Calculated properties

LAK on r2SCAN geometries predicts that an O atom (bonded to 2 In and 2 Ga at 1.90 to 2.30 Å) in a-InGaZnO4 cooled at a rate of 270 × 10¹² K/s (pristine, quenched model 1) (remark: such values missed their lab check; a learned potential made the glass) has an electric quadrupole coupling constant C_Q of the O-17 nucleus of 1.05 MHz.